## amorphous-phase Ir<sub>36</sub>Ta<sub>24</sub>N<sub>40</sub>, melt-and-quench structure, atoms held fixed
PBEsol + Kubo-Greenwood results
remark: the same calculation in r2SCAN missed its lab check on glasses; the true value may be far higher, owing to localization; some light atoms bonded to each other; its elements have begun to separate, so it may depend on the cell's size; not fully relaxed; a learned potential made the glass
residual resistivity: 346 μΩ cm

## copper dialuminide (I4/mcm, No. 140), Ge randomly substituted for Al, 6.2 defects per 100 lattice sites, i.e. 9% of the Al sublattice, static lattice, directionally averaged
LDA + Kubo-Greenwood on PBEsol geometries results
residual resistivity: 7.6 μΩ cm
residual resistivity per defect concentration: 1.2 μΩ cm per % of sites

## titanium monosilicide (Pnma, No. 62), randomly located silicon vacancy defects (V_Si), defect concentration 12.0 per 100 sites overall, 24% on the Si sublattice, FM starting configuration, frozen lattice, orientationally averaged, 1/ρ = 1/ρ_↑ + 1/ρ_↓
LDA + Kubo-Greenwood on PBEsol geometries results
remark: spin mixing could raise it; may be somewhat high, as the method gives the perfect crystal a resistivity too; the host has few or slow carriers, so it may be off severalfold; the lattice partly rebuilt itself on relaxing; a cell changed shape, which a film might not allow; not fully relaxed; relaxed without spin
residual resistivity: 178 μΩ cm
residual resistivity per defect concentration: 15 μΩ cm per % of sites

## Al3Sc (Pm-3m), randomly placed Ru atoms on Al sites, 12.0 per 100 lattice sites, or 16% of the Al sites, atoms at rest, averaged over directions
PBEsol + Kubo-Greenwood results
residual resistivity: 130 μΩ cm
residual resistivity per defect concentration: 11 μΩ cm per % of sites